Calculated properties

LAK on r2SCAN geometries gives manganese-doped P6₃mc ZnO with 1.39% substitution on the zinc sublattice (5.9×10²⁰ dopant atoms/cm³) (periodic dopants in the neutral charge state, lattice vectors of the r2SCAN-relaxed undoped host, spin-orbit effects omitted) (remark: not checked against measurements) a conduction band velocity renormalization v/v_undoped at the nominal Fermi level for one electron per dopant (corrected for Brillouin-zone folding) of 1, a spectral weight retained by the unfolded CB at the energy that one electron per dopant would fill it to of 100 %, a Mn-projected weight of the conduction band at the EF expected for one electron per dopant of 0.7 % and a fraction of the conduction band on the replaced host atom prior to doping, at the filling level for one electron per dopant of 0.7 %.